First-principles data

Task: estimate the rigid-ion Morse (force field) result for ScAl3O6 (R32) (R32 order with 50% unlike pairs).
Answer: v$_t$ (polycrystal) 5.087 km s⁻¹ and Debye temperature from elastic constants 807.2 K

Task: estimate the PBE0@PBE result for orthorhombic ordered Ga$_{0.75}$Al$_{0.25}$Sb (#38) (+2% uniaxial strain along [010], other dimensions held).
Answer: calculated VBM–CBM gap 1.47 eV